DFT results

Within r2SCAN, a Zn atom (bonded to 4 O; to 5 O without the defect; 2.23 Å from the defect) at an O vacancy (charge +2; the missing O was bonded to 4 Zn; nearest metals Zn at 2.0 Å, Zn at 2.2 Å, Zn at 2.6 Å, Zn at 2.9 Å and Zn at 3.3 Å) in gallium zinc oxide (amorphous, 1 Ga per 5 Zn) (remark: such values missed their lab check; a learned potential made the glass) is found to have a C_Q (e²qQ/h) of ⁶⁷Zn of 10.3 MHz and a η_Q of 0.69.
A Zn atom (bonded to 5 O; 3.91 Å from the defect) at an O vacancy holding one H (charge -1; as H on metal; the missing O was bonded to 2 In and 2 Zn; nearest metals Zn at 2.1 Å, In at 2.2 Å, In at 2.3 Å, Zn at 2.8 Å and Zn at 3.0 Å) in amorphous In-Zn oxide (In:Zn = 1:3) was studied in HSE06 on r2SCAN geometries (remark: such values missed their lab check; a learned potential made the glass; it may ionize in a larger cell; metals trap two of the electrons, and in HSE06 such forms are almost never as stable as charge +1), where its C_Q (e²qQ/h) of ⁶⁷Zn equals -27.5 MHz.
Within r2SCAN, a Zn atom (bonded to 4 O; 2.57 Å from the defect) at interstitial H (charge -1; as a hydroxyl; nearest metals Ga at 2.3 Å, Ga at 2.6 Å, Zn at 2.6 Å, Ga at 2.7 Å and In at 2.9 Å) in amorphous indium gallium zinc oxide with an atomic ratio of In:Ga:Zn = 3:2:1 (remark: such values missed their lab check; a learned potential made the glass; it may ionize in a larger cell; metals trap two of the electrons, and in HSE06 such forms are almost never as stable as charge +1) is found to have a C_Q (e²qQ/h) of ⁶⁷Zn of 22.1 MHz and a η_Q of 0.31.
A Zn atom (bonded to 4 O; 3.09 Å from the defect) at interstitial H (charge -1; as H on metal; nearest metals Ga at 1.6 Å, Zn at 2.9 Å, Zn at 3.1 Å, Ga at 3.2 Å and Zn at 3.4 Å) in gallium zinc oxide (amorphous, 1 Ga per 2 Zn) was studied in LAK on r2SCAN geometries (remark: such values missed their lab check; a learned potential made the glass; usually not the lowest form at this charge), where its C_Q (e²qQ/h) of ⁶⁷Zn equals -20.4 MHz.